DFT results

* 5-atom tantalum cluster on the (0001) surface of ruthenium, most favorable adsorption geometry found, cluster unreacted with the surface: RPBE (remark: the same calculation in r2SCAN+rVV10 missed its lab check) average adatom–adatom binding energy per atom of the cluster, isolated-adatom reference (positive = attractive) -0.11 eV, detachment energy of one atom to an isolated adatom -0.09 eV, ΔE per atom relative to bulk metal 0.38 eV, E_b/n relative to isolated gas-phase atoms (positive = bound) 7.10 eV, E_frag (3 + 2 atoms, fragments adsorbed) -0.15 eV
* Rh_4 cluster on the clean TiN(100) surface, most favorable adsorption geometry found, cluster unreacted with the surface: RPBE (remark: the same calculation in r2SCAN+rVV10 missed its lab check) average adatom–adatom binding energy per atom of the cluster, isolated-adatom reference (positive = attractive) 0.52 eV, detachment energy of one atom to an isolated adatom 0.94 eV, ΔE per atom relative to bulk metal 1.24 eV, E_b/n relative to isolated gas-phase atoms (positive = bound) 3.75 eV, E_frag (2 + 2 atoms, fragments adsorbed) 1.08 eV
* cluster of 6 Pt atoms on Si(111) with each top Si atom bonded to one CH₃, most favorable adsorption geometry found, cluster unreacted with the surface: rev-vdW-DF2 (remark: the same calculation in r2SCAN+rVV10 missed its lab check; a larger cell may hold a lower, longer shape; includes a reaction with the surface; rests on an intact structure that is metastable against reacting with the surface) average adatom–adatom binding energy per atom of the cluster, isolated-adatom reference (positive = attractive) -0.51 eV, detachment energy of one atom to an isolated adatom 0.24 eV
* 4-atom Co cluster on α-cristobalite SiO₂(101) at 4.9 F nm⁻², most favorable adsorption geometry found, cluster unreacted with the surface: PBEsol (remark: the same calculation in r2SCAN+rVV10 missed its lab check; rests on an intact structure that is metastable against reacting with the surface; a cluster changed between flat and heaped in this method; the flat form isn't level) average adatom–adatom binding energy per atom of the cluster, isolated-adatom reference (positive = attractive) 2.70 eV, detachment energy of one atom to an isolated adatom 3.75 eV, ΔE per atom relative to bulk metal 2.96 eV, E_b/n relative to isolated gas-phase atoms (positive = bound) 2.86 eV, E_frag (2 + 2 atoms, fragments adsorbed) 3.53 eV
* Pt_2 cluster on monolayer MoS₂, most favorable adsorption geometry found, cluster unreacted with the surface: r2SCAN+rVV10 (remark: this method missed its lab check) average adatom–adatom binding energy per atom of the cluster, isolated-adatom reference (positive = attractive) 0.16 eV, detachment energy of one atom to an isolated adatom 0.32 eV, ΔE per atom relative to bulk metal 2.84 eV, E_b/n relative to isolated gas-phase atoms (positive = bound) 3.27 eV
* a 6-atom Pt cluster on Cu(111), lowest form found, unreacted with the surface: r2SCAN+rVV10 (remark: this method missed its lab check; a larger cell may hold a lower, longer shape) average adatom–adatom binding energy per atom of the cluster, isolated-adatom reference (positive = attractive) 0.74 eV, detachment energy of one atom to an isolated adatom 1.35 eV, ΔE per atom relative to bulk metal 0.64 eV, E_b/n relative to isolated gas-phase atoms (positive = bound) 5.47 eV, E_frag (4 + 2 atoms, fragments adsorbed) 1.94 eV, E_frag (3 + 3 atoms, fragments adsorbed) 1.63 eV
* a 2-atom Rh cluster on monolayer 1T-PtSe2, lowest form found, unreacted with the surface: r2SCAN+rVV10 (remark: this method missed its lab check; rests on an intact structure that is metastable against reacting with the surface) average adatom–adatom binding energy per atom of the cluster, isolated-adatom reference (positive = attractive) 0.23 eV, detachment energy of one atom to an isolated adatom 0.45 eV, ΔE per atom relative to bulk metal 2.62 eV, E_b/n relative to isolated gas-phase atoms (positive = bound) 3.17 eV
* In_4 cluster on monolayer WSe₂, most favorable adsorption geometry found, cluster unreacted with the surface: rev-vdW-DF2 (remark: the same calculation in r2SCAN+rVV10 missed its lab check) average adatom–adatom binding energy per atom of the cluster, isolated-adatom reference (positive = attractive) 0.68 eV, detachment energy of one atom to an isolated adatom 1.40 eV, E_b/n relative to isolated gas-phase atoms (positive = bound) 1.62 eV, E_frag (2 + 2 atoms, fragments adsorbed) 1.74 eV
* a 5-atom Ti cluster on bare θ-TaN(0001), ending in Ta, lowest form found, unreacted with the surface: PBEsol (remark: the same calculation in r2SCAN+rVV10 missed its lab check) average adatom–adatom binding energy per atom of the cluster, isolated-adatom reference (positive = attractive) 0.21 eV, detachment energy of one atom to an isolated adatom 0.37 eV, ΔE per atom relative to bulk metal -0.06 eV, E_b/n relative to isolated gas-phase atoms (positive = bound) 5.89 eV, E_frag (3 + 2 atoms, fragments adsorbed) 0.27 eV